DFT results

When ScNiP [F-43m, cubic] is calculated with r²SCAN, the me* is 1.09 m₀.
When Na2LiS3 [Amm2] (+1% biaxial strain in the (001) plane) is calculated with RPBE, the me* is 0.36 m₀.
We ran GGA-PBEsol on Ba2ZrTiO6 [P4/mmm, tetragonal] (+3% biaxial strain in the (001) plane) (remark: doubtful) and found that its me* is 0.72 m₀.
We ran r²SCAN on lanarkite-type dilead molybdate (-1% uniaxial strain along [010]) and found that its me* is 1.02 m₀.
When TiSiO4 (titanium orthosilicate) [P2, monoclinic] (+4.5% shear strain between [100] and [001]) is calculated with r²SCAN (remark: doubtful), the me* is 5.25 m₀.
We ran rev-vdW-DF2 on WSeTe [P-6m2, hexagonal] (+1.5% biaxial strain in the (0001) plane) and found that its me* is 0.45 m₀.
We ran GGA-PBEsol on Ga2AlN3 [Cmc21, orthorhombic] (-1.6% biaxial strain in the (001) plane) and found that its me* is 0.24 m₀.
We ran WC on a 2D form of CdBiSe2Cl and found that its me* is 0.17 m₀.
When ordered In0.8Al0.2P [R3m, rhombohedral] (+2% uniaxial strain along [0001]) is calculated with vdW-DF-cx, the me* is 0.08 m₀.
When InGaAlP3 [Imm2] (-1.5% biaxial strain in the (001) plane) is calculated with PBE+D3(BJ), the me* is 0.13 m₀.
We ran GGA-PBEsol on Te2P2O9 [Cc] (+1% uniaxial strain along [100]) (remark: doubtful) and found that its me* is 2.57 m₀.
We ran r²SCAN on Ag2CO3 [P21/m] and found that its me* is 0.72 m₀.